{"compound": "ThO2", "space_group": "Pnma", "method": "r²SCAN", "energy relative to the fluorite structure [meV/atom]": 133.9}
{"compound": "ferroelectric orthorhombic zirconia", "method": "MACE-MPA-0 (machine-learned potential)", "energy relative to the fluorite structure [meV/atom]": -51.48}